low-density a-InGaZnO4 model with ρ = 5.24 g·cm⁻³, O atom (neighbours Ga at 1.81 Å (which has 4 O), Ga at 1.84 Å (4 O), Zn at 2.01 Å (4 O)), sample 8, generated by quenching, no defect introduced, smeared by 1 eV, energy axis anchored to the peak position measured for ZnO; r²SCAN with a full core hole (remark: such values missed their lab check; a learned potential made the glass); O K-edge absorption onset at a cross section of 0.25 Mb 532.74 eV; centre of gravity of the oxygen K-edge X-ray absorption spectrum over 528–548 eV 538.81 eV; X-ray absorption peak energy E_p (O K edge, 1st of 2 peaks) 535.2 eV; O K-edge absorption peak energy (2nd of 2 peaks) 546.5 eV